DFT results

LDA predicts that Sn-doped polar orthorhombic ZrO<sub>2</sub> (Pca2₁) with Sn on 25% of cation sites (zero stress, one Zr<sub>24</sub>Sn<sub>8</sub>O<sub>64</sub> special quasirandom structure (SQS)) has an orientationally averaged static dielectric constant, clamped cell of 24.4, a static relative permittivity ε<sub>r</sub> along the long axis a at constant strain of 19.8, an ε<sub>22</sub>^S (static) of 25.4 and an ε<sub>cc</sub>(0) at fixed strain, c being the polar axis of 28.1.